Calculated properties

Q: What does r²SCAN+rVV10 give for SiH(NMe2)3 adsorbed on bare CoSi2(111), ending in a Si-Co-Si trilayer (molecular adsorption, coverage 0.91 nm⁻²) (remark: at best metastable, as a reacted form is lower in r2SCAN+rVV10)?
A: The shortest bond from adsorbate N to surface Si is 2.08 Å, the largest change in Si–N bond distance upon adsorption is 0.099 Å, the largest change in C–N bond distance upon adsorption is 0.056 Å and the largest change in Si–H bond distance upon adsorption is -0.028 Å.

Q: What does RPBE give for MeNH2 adsorbed on bare NiSi(010), in the setting Pnma, whose b is the shortest axis (molecular adsorption, coverage 0.89 nm⁻²) (remark: the thin slab distorts; the surface is metastable, as it has a lower form)?
A: The shortest bond from adsorbate N to surface Si is 2.00 Å.

Q: What does rev-vdW-DF2 give for SiH2N(CH3)2 on Si-terminated tetragonal MoSi2(112)?
A: The shortest N–Si bond length between adsorbate and surface is 1.92 Å, the shortest Si–Mo bond length between adsorbate and surface is 2.54 Å, the shortest Si-Si bond length at the adsorbate/surface interface is 2.63 Å, the longest intra-adsorbate C-N bond length is 1.49 Å, the internal N-Si bond length of the adsorbate is 1.93 Å and the longest intra-adsorbate Si-H bond length is 1.51 Å.

Q: What does rev-vdW-DF2 give for SiHN(CH3)2/NiSi2(111) (Si-terminated)?
A: The shortest N–Si bond length between adsorbate and surface is 2.01 Å, the shortest Si–Ni bond length between adsorbate and surface is 2.34 Å, the shortest Si-Si bond length at the adsorbate/surface interface is 2.44 Å, the internal C-N bond length of the adsorbate is 1.49 Å, the internal N-Si bond length of the adsorbate is 1.89 Å and the internal Si-H bond length of the adsorbate is 1.50 Å.